{"compound": "Y2AsO", "space_group": "Pmmn", "method": "r2SCAN meta-GGA", "ΔHf [eV/atom]": -2.48}
{"compound": "NaSbS2", "space_group": "C2/c", "method": "HSE06+D3", "ΔHf [eV/atom]": -0.80}
{"compound": "Zr6N5", "space_group": "C2/m", "method": "r2SCAN meta-GGA", "ΔHf [eV/atom]": -1.80}
{"compound": "Cu4ZrTe4", "space_group": "I-42m", "method": "r2SCAN meta-GGA", "ΔHf [eV/atom]": -0.39}
{"compound": "La2I3Cl3", "space_group": "Cm", "method": "r2SCAN meta-GGA", "ΔHf [eV/atom]": -2.25}
{"compound": "CdZn4Se5", "space_group": "I-4", "method": "HSEsol", "ΔHf [eV/atom]": -0.83}
{"compound": "BaCu2O2", "space_group": "I4_1/amd", "method": "r²SCAN+rVV10", "ΔHf [eV/atom]": -1.52}
{"compound": "Sc5Si2Te2", "space_group": "Cmcm", "method": "r2SCAN meta-GGA", "ΔHf [eV/atom]": -0.89}